Computed values

We ran DFT (PBEsol) on the neutral Cd vacancy (site 1 of 4) in Cd4ZnTe5 (space group Cm) (30-atom cell, from the pure elements) (remark: doubtful) and found that its E_f is 2.34 eV.
When neutral Cd on the Zn site in CdHg2ZnTe4 (space group P-4m2) (32-atom cell, from the pure elements) is calculated with r2SCAN+rVV10, the E_f is 0.00 eV.
When the neutral Pt vacancy (site 3 of 3) in La2Pt4AlGe3 (space group P-4m2) (30-atom cell, from the pure elements) is calculated with r2SCAN meta-GGA, the E_f is 2.94 eV.
We ran BEEF-vdW on neutral interstitial O in MoPd9Ag2 (space group P4/mmm) (24-atom cell, from the pure elements) (remark: doubtful: it includes the strain energy of another functional's geometry) and found that its E_f is 0.70 eV.
When neutral interstitial Si in Hf3Co2NiSi3 (space group P3m1) (36-atom cell, from the pure elements) is calculated with HSE06 hybrid DFT (remark: doubtful: it includes the strain energy of another functional's geometry), the E_f is -0.98 eV.
We ran r2SCAN meta-GGA on the neutral Rh vacancy (11-fold site) in SrRh6As4 (space group P-6m2) (33-atom cell, from the pure elements) and found that its E_f is 1.11 eV.
We ran revTPSS on the neutral Ag vacancy (site 2 of 2) in LiAg3Br4 (space group I-42m) (32-atom cell, from the pure elements) (remark: doubtful: it includes the strain energy of another functional's geometry) and found that its E_f is 0.54 eV.
We ran r2SCAN meta-GGA on the neutral Mg vacancy in CaMg2Rh (space group Cmcm) (32-atom cell, from the pure elements) (remark: doubtful) and found that its E_f is 1.73 eV.
When a neutral O vacancy (site 3 of 3) in LaCuO3 (space group P21/c) (40-atom cell, from the pure elements) is calculated with HSE06 hybrid DFT, the E_f is 1.27 eV.
When the neutral Ir vacancy in BaIrRhP2 (space group I-4m2) (25-atom cell, from the pure elements) is calculated with PET-MAD-S 1.6 (machine-learned potential), the E_f is 1.77 eV.
When neutral Mg on the Ag site (8-fold site) in Mg3Ag4Al (space group R-3m) (32-atom cell, from the pure elements) is calculated with r2SCAN+D3(BJ)-ATM, the E_f is 0.58 eV.
We ran r2SCAN meta-GGA on neutral interstitial N in Sc4CN (space group P2/m) (24-atom cell, from the pure elements) and found that its E_f is -2.77 eV.
When neutral Sc on the Pd site in ScPdAuZn (space group F-43m) (32-atom cell, from the pure elements) is calculated with r2SCAN+SOC, the E_f is 1.33 eV.
When neutral interstitial H in K2HN3C3O3 (space group Cmcm) (24-atom cell, from the pure elements) is calculated with r2SCAN meta-GGA, the E_f is 1.97 eV.
We ran TM on the neutral Na vacancy (site 2 of 2) in Na2InBiI6 (space group R3) (40-atom cell, from the pure elements) (remark: doubtful: it includes the strain energy of another functional's geometry) and found that its E_f is 2.69 eV.
When neutral Al on the Ti site in TiRhCuAl (space group F-43m) (32-atom cell, from the pure elements) is calculated with DFT (PBEsol), the E_f is 0.11 eV.